First-principles data

Calculations on the reaction AlCpCl* → Al(Cp)* + Cl* on Al-terminated RuAl(100) with harmonic transition-state theory on rev-vdW-DF2 (remark: this method missed its lab check on barriers; a lower minimum than the products' lies just after the saddle) yield a 300 °C reverse rate constant per site at unit coverages, log10(k/s⁻¹) of 11.4.
Calculations on the reaction H2* → 2 H* on Mo(110) precovered with 2.7 N(CH3)2 per nm² (1.12 nm² cell) with harmonic transition-state theory on RPBE//rev-vdW-DF2 yield a 300 °C reverse rate constant per site at unit coverages, log10(k/s⁻¹) of 4.2 and a log10 of the reactive sticking coefficient at 300 °C, neglecting site blocking by the layer of -0.3.
Calculations on *H2O + *O → 2 *OH over TiN(100) (N/Ti-terminated) with harmonic transition-state theory on r2SCAN+rVV10//rev-vdW-DF2 (remark: the same calculation in rev-vdW-DF2 missed its lab check on barriers) yield a 300 °C reverse rate constant per site at unit coverages, log10(k/s⁻¹) of 5.9.
Calculations on the reaction PF3* → PF2* + F* on Si-terminated hexagonal MoSi2(10-11) with harmonic transition-state theory on r2SCAN+rVV10//rev-vdW-DF2 (remark: the same calculation in rev-vdW-DF2 missed its lab check on barriers; the surface itself rearranges) yield a 300 °C reverse rate constant per site at unit coverages, log10(k/s⁻¹) of 1.1.
Calculations on the elementary step Al(CH3CH(CH2)CH3)2* + RhF6* → Al(CH3CH(CH2)CH3)2F* + RhF5* on RhAl(110) with mixed Al/Rh termination with harmonic transition-state theory on rev-vdW-DF2 (remark: this method missed its lab check on barriers; further bonds break past the saddle) yield a 300 °C reverse rate constant per site at unit coverages, log10(k/s⁻¹) of -21.6.
Calculations on the reaction Mo((CH3)3CN)* → MoN* + CH3C(CH3)CH3* on Mo/N-terminated β-Mo2N(001) with harmonic transition-state theory on rev-vdW-DF2 (remark: this method missed its lab check on barriers; the barrier may be too low, as DFT didn't follow the whole path) yield a 300 °C reverse rate constant per site at unit coverages, log10(k/s⁻¹) of 0.2.
With harmonic transition-state theory on rev-vdW-DF2, we obtain for the reaction MoI4* + SiH3* → MoI3* + SiH3I* on Si-terminated Mo3Si(110) (remark: this method missed its lab check on barriers; only an estimate, as no saddle converged) a 300 °C reverse rate constant per site at unit coverages, log10(k/s⁻¹) of -2.3.
With harmonic transition-state theory on r2SCAN+rVV10//rev-vdW-DF2, we obtain for CH3C(CH2)CH3* → CH3CCH3* + CH2* on Si-terminated tetragonal WSi2(112) (remark: the same calculation in rev-vdW-DF2 missed its lab check on barriers; the surface itself rearranges) a 300 °C reverse rate constant per site at unit coverages, log10(k/s⁻¹) of 1.1.
Calculations on the reaction BHN(C(CH3)(NCH3))(CH3)* → BN(C(CH3)(NCH3))(CH3)* + H* on Co(0001) with harmonic transition-state theory on optB88-vdW//rev-vdW-DF2 (remark: the same calculation in rev-vdW-DF2 missed its lab check on barriers) yield a 300 °C reverse rate constant per site at unit coverages, log10(k/s⁻¹) of 8.1.
With harmonic transition-state theory on optB88-vdW//rev-vdW-DF2, we obtain for adsorbed HF + adsorbed O → adsorbed OH + adsorbed F over Rh(111) (remark: the same calculation in rev-vdW-DF2 missed its lab check on barriers) a 300 °C reverse rate constant per site at unit coverages, log10(k/s⁻¹) of 13.1.
Calculations on the reaction CH3C(CH2)N* → CH2C(CH2)N* + H* on Ni/Si-terminated NiSi(111) with harmonic transition-state theory on RPBE//rev-vdW-DF2 (remark: the surface itself rearranges) yield a 300 °C reverse rate constant per site at unit coverages, log10(k/s⁻¹) of 1.8.
With harmonic transition-state theory on rev-vdW-DF2, we obtain for the reaction Co(acac)3* → Co(CH3C(O)CHC(CH2)O)(acac)2* + H* on Al/Co-terminated CoAl(110) (acac: acetylacetonate) (remark: this method missed its lab check on barriers; close to its periodic image, so may depend on the cell's size) a 300 °C reverse rate constant per site at unit coverages, log10(k/s⁻¹) of 1.0.
Calculations on SiF3CH3(ads) → CH3(ads) + SiF3(ads) on RhSi(011) with Si termination, MnP structure type, axes b < a < c with harmonic transition-state theory on RPBE//rev-vdW-DF2 yield a 300 °C reverse rate constant per site at unit coverages, log10(k/s⁻¹) of -8.0 and a log₁₀ of the surface reaction probability per collision from the gas phase at 300 °C of -21.4.
With harmonic transition-state theory on r2SCAN+rVV10//rev-vdW-DF2, we obtain for Ta(CO)2* dissociation to Ta(CO)* + CO* on TaSi2(10-12)-Si (remark: the same calculation in rev-vdW-DF2 missed its lab check on barriers; the surface itself rearranges; the barrier may be too low, as DFT didn't follow the whole path) a 300 °C reverse rate constant per site at unit coverages, log10(k/s⁻¹) of 6.2.
Calculations on the reaction of adsorbed ScCp2Cl with adsorbed Al(CH3)3 to give adsorbed ScCp2 and adsorbed Al(CH3)3Cl on the Al/Sc-terminated (111) surface of Al3Sc with harmonic transition-state theory on rev-vdW-DF2 (remark: this method missed its lab check on barriers; an adsorbate has partly split; a lower path, on which other bonds change too, may exist; only an estimate, as no saddle converged) yield a 300 °C reverse rate constant per site at unit coverages, log10(k/s⁻¹) of 10.0.
With harmonic transition-state theory on optB88-vdW//rev-vdW-DF2, we obtain for the reaction IrCp(CO)2* + O* → Ir(CO)2* + cyclo[CH(O)CHCHCHCH]* on Ir(211) (remark: the same calculation in rev-vdW-DF2 missed its lab check on barriers; a much lower path may exist; only an estimate, as no saddle converged) a 300 °C reverse rate constant per site at unit coverages, log10(k/s⁻¹) of -7.3.
With harmonic transition-state theory on RPBE//rev-vdW-DF2, we obtain for the reaction Ti(CH3)(Cp)* → Ti(CH3)* + (Cp)* on Si-terminated C54-TiSi2(111) (remark: the surface itself rearranges) a 300 °C reverse rate constant per site at unit coverages, log10(k/s⁻¹) of 5.2.
Calculations on loss of one H atom from adsorbed AlH(CH3)2Br to the surface, forming Al(CH3)2Br* and H*, on Al-terminated Al3Ti(110) with harmonic transition-state theory on optB88-vdW//rev-vdW-DF2 (remark: the same calculation in rev-vdW-DF2 missed its lab check on barriers; an adsorbate has partly split) yield a 300 °C reverse rate constant per site at unit coverages, log10(k/s⁻¹) of 12.5.
With harmonic transition-state theory on optB88-vdW//rev-vdW-DF2, we obtain for loss of one H atom from adsorbed SiHI to the surface, forming SiI* and H*, on Si-terminated NbSi2(10-12) (remark: the same calculation in rev-vdW-DF2 missed its lab check on barriers; a pose with a barely broken bond is lower) a 300 °C reverse rate constant per site at unit coverages, log10(k/s⁻¹) of 9.2.
With harmonic transition-state theory on optB88-vdW//rev-vdW-DF2, we obtain for the elementary step CoH(PF3)2* → Co(PF3)2* + H* at the Co/Si-terminated (100) surface of CoSi (remark: the same calculation in rev-vdW-DF2 missed its lab check on barriers; a bond is so stretched that an adsorbate may be little more than its pieces) a 300 °C reverse rate constant per site at unit coverages, log10(k/s⁻¹) of 11.2.
Calculations on the loss of one O atom from adsorbed OOH to the Ru(0001) surface, leaving OH* and O* with harmonic transition-state theory on rev-vdW-DF2 (remark: this method missed its lab check on barriers; the path may not begin at the reactant's pose; no saddle was found on the path) yield a 300 °C reverse rate constant per site at unit coverages, log10(k/s⁻¹) of -18.0.
Calculations on the elementary step Si2H6* → SiH3SiH2* + H* on the Si-terminated (210) surface of TiSi (cell with b < c < a) with harmonic transition-state theory on RPBE//rev-vdW-DF2 (remark: the barrier may be far too high, as the path may not begin at the reactant's lowest pose) yield a 300 °C reverse rate constant per site at unit coverages, log10(k/s⁻¹) of 8.1 and a log₁₀ of the surface reaction probability per collision from the gas phase at 300 °C of -0.8.
With harmonic transition-state theory on RPBE//rev-vdW-DF2, we obtain for the loss of one Cl atom from adsorbed BCl3 to the Ni(111) surface, leaving BCl2* and Cl* a 300 °C reverse rate constant per site at unit coverages, log10(k/s⁻¹) of 5.3 and a log₁₀ of the surface reaction probability per collision from the gas phase at 300 °C of -6.1.
With harmonic transition-state theory on rev-vdW-DF2, we obtain for the reaction cyclo[CH2CH2CH2CH2CH2CH2]* → cyclo[CH2CH2CH2CH2CH2CH]* + H* on Al-terminated γ-TiAl(110) (remark: this method missed its lab check on barriers; a lower minimum than the products' lies just after the saddle) a 300 °C reverse rate constant per site at unit coverages, log10(k/s⁻¹) of 2.5.
Calculations on the elementary step Al(C2H5)2* + CuCl* → Al(C2H5)2Cl* + Cu* on Al-terminated θ-CuAl2(001) with harmonic transition-state theory on r2SCAN+rVV10//rev-vdW-DF2 (remark: the same calculation in rev-vdW-DF2 missed its lab check on barriers; the surface itself rearranges) yield a 300 °C reverse rate constant per site at unit coverages, log10(k/s⁻¹) of 3.7.
With harmonic transition-state theory on RPBE//rev-vdW-DF2, we obtain for the PtSi(011) surface step from Pt(CH3)2* + H* to Pt(CH3)* + CH4* (terminating layer Si, crystal axes b < a < c) (remark: a much lower path may exist) a 300 °C reverse rate constant per site at unit coverages, log10(k/s⁻¹) of -0.7.
Calculations on SiCH2CHCH2* -> CH2CHCH2* + Si* on δ-Ni2Si(100) with Ni termination, in the b < a < c setting with harmonic transition-state theory on RPBE//rev-vdW-DF2 (remark: the surface itself rearranges) yield a 300 °C reverse rate constant per site at unit coverages, log10(k/s⁻¹) of 3.8.
Calculations on the dissociation step *I2 → 2 *I on the (110) facet of IrAl terminated by both Al and Ir with harmonic transition-state theory on rev-vdW-DF2 (remark: this method missed its lab check on barriers; no saddle, as the path falls straight to the products; a reactant or product has no intact minimum) yield a 300 °C reverse rate constant per site at unit coverages, log10(k/s⁻¹) of -9.1.
Calculations on WF6* + BH2* → WF5* + BH2F* on W(110) with harmonic transition-state theory on r2SCAN+rVV10//rev-vdW-DF2 (remark: the same calculation in rev-vdW-DF2 missed its lab check on barriers; the path may rise further; only an estimate, as no saddle converged; further bonds break past the saddle) yield a 300 °C reverse rate constant per site at unit coverages, log10(k/s⁻¹) of -6.1.
With harmonic transition-state theory on optB88-vdW//rev-vdW-DF2, we obtain for Ta(CH3)3Cl2* + Al(CH3)2* -> Ta(CH3)3Cl* + Al(CH3)2Cl* on Al-terminated Al3Ta (110) (remark: the same calculation in rev-vdW-DF2 missed its lab check on barriers; only an estimate, as no saddle converged) a 300 °C reverse rate constant per site at unit coverages, log10(k/s⁻¹) of -5.1.